Calculated properties

baddeleyite-type hafnium dioxide, complex of F incorporated on the O sublattice and interstitial H (F(O)–H(i)), on the O site with 4 Hf neighbours at a mean 2.20 Å, net spin 1 μB at charge -1 and 0 μB at charge -2, in a metastable form at charge -1; HSE06 + one-dimensional multiphonon theory (remark: it has rearranged away from the named sites; one charge is never the lowest (negative U); such values missed their lab check badly, and real capture can be far faster); direct multiphonon capture cross-section at 300 K (electron capture at charge -1): 1.6e-16 cm²; direct multiphonon capture cross-section at 150 K (electron capture at charge -1): 3.1e-17 cm²; direct multiphonon capture cross-section at 450 K (electron capture at charge -1): 3.5e-16 cm²; direct multiphonon capture coefficient at 300 K (electron capture at charge -1): 1.5e-09 cm³/s; activation energy of the capture cross-section near 300 K (electron capture at charge -1): 0.05 eV
4H-carborundum, complex of Cl incorporated on the C sublattice and the C vacancy (Cl(C)–V(C)), on the quasi-cubic site of C and the quasi-cubic site of C, net spin 0 μB at charge +3 and 1 μB at charge +2, in a metastable form at charge +3; r²SCAN + one-dimensional multiphonon theory with HSE06 coupling (remark: the repulsion is overstated; such values missed their lab check badly, and real capture can be far faster); direct multiphonon capture cross-section at 300 K (hole capture at charge +2): 1.1e-19 cm²
β-trisilicon tetranitride, Ir incorporated on the Si sublattice (Ir(Si)), net spin 0 μB at charge +1 and 1 μB at charge 0; HSE06 + one-dimensional multiphonon theory (remark: depends on where the coupling is taken; such values missed their lab check badly, and real capture can be far faster); direct multiphonon capture cross-section at 300 K (hole capture at charge 0): 8.7e-18 cm²; direct multiphonon capture cross-section at 150 K (hole capture at charge 0): 7.2e-18 cm²; direct multiphonon capture cross-section at 450 K (hole capture at charge 0): 1.3e-17 cm²; direct multiphonon capture coefficient at 300 K (hole capture at charge 0): 1e-10 cm³/s; activation energy of the capture cross-section near 300 K (hole capture at charge 0): 0.02 eV